Simulation summary

wurtzite aluminum nitride, Sc(Al)-V(Al) associate, charge -2, spin 1/2, about C1 symmetry, nucleus: Al with 4 N at 1.87 to 1.90 Å, 1.87 Å from the atom with the most spin, the higher in isotropic coupling's size of 2 such
functional: DD-PBE0 on HSE06 geometries
²⁷Al CQ: 3.87 MHz
atomic spin population (Voronoi partitioning): 0.001 electrons